| Formula | Method | Remark | Result |
|---|---|---|---|
| P-4m2 Si3Ge(112) [diamond structure (110)] on P-4m2 AlInP2(112) [zincblende (110)] | r²SCAN+rVV10 with dielectric-dependent hybrid r²SCAN band edges | not checked against measurements | band offset VBM(Si₃Ge) − VBM(AlInP₂) 0.83 eV; band offset CBM(Si₃Ge) − CBM(AlInP₂) -0.75 eV |
| CoGe(001) on a SnSe₂(0001) substrate | r²SCAN+rVV10 | this method failed a lab check: work of separation | work per unit area to separate the interface into two free surfaces 1.77 J m⁻² |
| Fe(100) on an AgGaS₂(101) substrate | r²SCAN+rVV10 | - | shortest distance across the interface 2.29 Å; interface dipole Δ -1.38 eV |
| TiCoSb(110) covered by GaSb(110) | r²SCAN+rVV10 with HSE06 band edges | - | band offset VBM(GaSb) − VBM(TiCoSb) 0.31 eV; band offset CBM(GaSb) − CBM(TiCoSb) -0.47 eV |
| amorphous Sc0.9Zr0.1O1.55 on 4H-SiC | dielectric-dependent PBE0 | a learned potential made the glass | calculated insulator band gap 5.824 eV |
| I-42m Cu2ZnSiTe4(001) on I4mm Pb2ZrTiO6(110) [perovskite (100)] | r²SCAN+rVV10 with HSE06 band edges | - | band offset VBM(Cu₂ZnSiTe₄) − VBM(Pb₂ZrTiO₆) 1.46 eV |
| ZnGeAs₂(100) covered by BeTe(100), coincidence cell 2 | r²SCAN+rVV10 | not checked against measurements | band offset VBM(BeTe) − VBM(ZnGeAs₂) 0.01 eV; band offset CBM(BeTe) − CBM(ZnGeAs₂) 1.45 eV |
| LuS(100)/Lu₂WO₆(100) | r²SCAN+rVV10 with HSE06 band edges | this method failed a lab check: a barrier's change between two metals on one substrate | n-type barrier height 0.42 eV; p-type barrier height 4.32 eV |